## diamond cubic Si (space group No. 227), substitutional germanium impurity complexed with a substitutional zinc impurity, charge +1, spin 3/2, about C3v symmetry, nucleus: Si with 4 Si at 2.36 Å, 6.01 Å from the atom with the most spin, mean of 3 alike
PBEsol on HSE06 geometries results
remark: the ground state is unsure; probably depends on the cell's size; sensitive to the k-mesh
net spin within the atom's Voronoi cell: 0.031 electrons